First-principles data

PBE+D3 predicts that InAlO3 (space group Cc) has an effective mass of electrons of 0.38 m0.
DFT-r2SCAN gives orthorhombic KBiHf$_2$O$_6$ (potassium bismuth hafnium oxide) (space group Pmm2, No. 25) (ε_[010] = -3%, uniaxial) an effective mass of electrons of 0.56 m0.
DFT-PBE predicts that orthorhombic BaSrTi$_2$O$_6$ (BST50) (space group Amm2, No. 38) has an effective mass of electrons of 0.64 m0.
DFT-PBE gives monoclinic ordered Ga$_{1.5}$Al$_{0.5}$O$_3$ (space group Cm, No. 8) an effective mass of electrons of 0.28 m0.
When unstrained TiO2 (anatase, I41/amd) is measured, the electron mass is 1 m_e (approximate). DFT-PBE predicts that brookite (titanium dioxide) ((001) biaxial strain, ε$_∥$ = +1%, ε$_⊥$ = 0) has an effective mass of electrons of 1.75 m0.
DFT-PBEsol gives lisitsynite (KBSi$_2$O$_6$) (ε_[001] = -1.5%, uniaxial) an effective mass of electrons of 0.52 m0.
DFT-PBE predicts that MgCdZn2S4 (space group Pm) (+1.5% biaxial strain in the (001) plane) has an effective mass of electrons of 0.18 m0.
DFT-PBE gives orthorhombic KAuS$_5$ (potassium gold sulfide) (space group Ibam, No. 72) (sheared by +2.4% between the [010] and [001] axes) (remark: doubtful: the differences between the cells may be largely numerical noise or rounding) an effective mass of electrons of 0.92 m0.